DFT results

hybrid DFT (HSE06) gives the (001) surface of Ca5Si2N6 (space group C2/m) (ending in half a plane of Ca over Si, from the bulk band edges) (remark: The ionisation energy lies outside the usual range, so it may be wrong) an ionisation energy of 1.90 eV.
DFT (r2SCAN) gives the (112) surface of BaLa2MnS5 (space group I4/mcm) (ending in half a plane of Mn2S2 over S, from the bulk band edges) an ionisation energy of 5.22 eV.
r2SCAN+rVV10 gives the Al1 As4 In3(100) surface (space group #215) (top layer a half layer of In, then 2 As, from the bulk band edges) an ionisation energy of 4.89 eV.
DFT (r2SCAN) gives the (121) surface of YScO3 (space group Pnma) (ending in O over 2 O, O and O, from the bulk band edges) an ionisation energy of 6.73 eV.
r2SCAN+rVV10 gives the Al1 P1 S1 Se3(021) surface (space group #1) (top layer 2 Se, then AlP, from the bulk band edges) an ionisation energy of 6.48 eV.
hybrid DFT (HSE06) predicts that the (10-11) surface of β-MoSi2 (space group P6222) (ending in 2 Si over Si, from the bulk band edges) has an ionisation energy of 4.79 eV.
DFT (r2SCAN) predicts that the (100) surface of Ge7Si9 (space group Pm) (ending in Ge3Si over GeSi3, from the bulk band edges) has an ionisation energy of 4.88 eV.
hybrid DFT (HSE06) predicts that the (110) surface of Cu2FeSnSe4 (space group I-42m) (ending in half a plane of Se over FeSnSe2, from the bulk band edges) has an ionisation energy of 5.57 eV.
hybrid DFT (HSE06) predicts that the (11-1) surface of Cs3NaPt2(CN)8·3H2O (space group C2/c) (ending in H over N2H, from the bulk band edges) has an ionisation energy of 6.79 eV.
DFT (r2SCAN) gives the (110) surface of K2Zn(NH2)4 (space group P-1) (ending in 2 H over H, from the bulk band edges) an ionisation energy of 3.69 eV.
hybrid DFT (HSE06) gives the (001) surface of C10H4O4Pb (space group P-1) (ending in Pb (out of PbO) over O (out of HO), H (out of HO), O (out of PbO) and C, from the bulk band edges) an ionisation energy of 5.96 eV.
r2SCAN+rVV10 gives the Al(OH)2Br·2H2O(100) surface (space group #15) (top layer a half layer of H, then a half layer of H and O, from the bulk band edges) an ionisation energy of 6.56 eV.
hybrid DFT (HSE06) predicts that the brookite TiO2(010) surface (space group #61) (top layer O, then Ti, from the bulk band edges) has an ionisation energy of 8.75 eV. In the lab, TiO2 (anatase, I41/amd) shows an ionisation energy of 7.3 eV (valence band maximum relative to vacuum).
hybrid DFT (HSE06) predicts that the In2 Se1 Te2(010) surface (space group #9) (top layer TeSe, then In, from the bulk band edges) has an ionisation energy of 5.68 eV.
hybrid DFT (HSE06) predicts that the (111) surface of Bi2(CO3)3 (space group I213) (ending in 3 O over 3 O and BiC3O3, from the bulk band edges) has an ionisation energy of 8.14 eV.
hybrid DFT (HSE06) gives the Al2 O9 Se3(11-22) surface (space group #176) (top layer O (out of SeO), then 2 O (out of 3 O), SeO, 2 Al (out of Al2SeO), SeO (out of Al2SeO), O (out of 3 O), Se (out of SeO) and 3 O, from the bulk band edges) an ionisation energy of 7.91 eV.
DFT (r2SCAN) predicts that the (0001) surface of Cu3VTeS3 (space group R3m) (ending in 3 Cu over 3 S, from the bulk band edges) has an ionisation energy of 5.69 eV.
hybrid DFT (HSE06) gives the Cr5 K1 S8(20-1) surface (space group #12) (top layer a half layer of K, then CrS, from the bulk band edges) an ionisation energy of 4.88 eV.
hybrid DFT (HSE06) gives the (001) surface of ErBi2O4Cl (space group P4/mmm) (ending in half a plane of Cl over Bi, from the bulk band edges) (remark: 4f levels left out) an ionisation energy of 7.35 eV.
DFT (r2SCAN) gives the As1 La1 O1 Zn1(10-14) surface (space group #166) (top layer ZnO, then LaAs, from the bulk band edges) an ionisation energy of 3.89 eV.
hybrid DFT (HSE06) predicts that the C3 Co1 N3 Sr3(10-10) surface (space group #176) (top layer N, then Sr, from the bulk band edges) has an ionisation energy of 2.63 eV.
DFT (r2SCAN) predicts that the (100) surface of Na4OI2 (space group I4/mmm) (ending in Na4OI2 over Na4OI2, from the bulk band edges) has an ionisation energy of 4.59 eV.
DFT (r2SCAN) predicts that the (100) surface of Cu3AsS4 (space group Pmn21) (ending in CuAsS2 over Cu2S2, from the bulk band edges) has an ionisation energy of 5.58 eV.
hybrid DFT (HSE06) gives the beta′-MoO3(001) surface (top layer a half layer of O, then Mo2O3, O, O, Mo2O3 and 4 O, from the bulk band edges) an ionisation energy of 8.90 eV. In the lab, MoO3 (Pnma) shows an ionisation energy of 9.5 eV.
r2SCAN+U gives the åkermanite-type Sr2CoSi2O7(110) surface (top layer Sr, then 2 O, from the bulk band edges) an ionisation energy of 4.23 eV.
hybrid DFT (HSE06) gives the Ba2 Ge1 Se4(010) surface (space group #11) (top layer Se, then Ba2GeSe2, from the bulk band edges) an ionisation energy of 5.86 eV.
hybrid DFT (HSE06) predicts that the (010) surface of PbZrO3 (space group Amm2) (ending in O over PbZrO, from the bulk band edges) has an ionisation energy of 4.64 eV.
DFT (r2SCAN) predicts that the Cs1 La1 O8 S2(10-1) surface (space group #14) (top layer Cs (out of CsLaO), then O, O, O, S, LaO (out of CsLaO) and 2 O, from the bulk band edges) has an ionisation energy of 6.48 eV.
hybrid DFT (HSE06) predicts that the (11-20) surface of KCaBe2(BO3)2F (space group P-31c) (ending in O over O and O, from the bulk band edges) has an ionisation energy of 8.68 eV.
hybrid DFT (HSE06) gives the (010) surface of Ag2CdZn3Ga2S8 (space group P1) (ending in CdZnS2 over GaS, from the bulk band edges) an ionisation energy of 6.65 eV.
r2SCAN+rVV10 predicts that the (101) surface of TlGaTe2 (space group I4/mcm) (ending in Te over TlGa, from the bulk band edges) has an ionisation energy of 4.85 eV.
hybrid DFT (HSE06) predicts that the Mo1 S4 W1(010) surface (space group #35) (top layer 2 S, then WMo, from the bulk band edges) has an ionisation energy of 5.64 eV.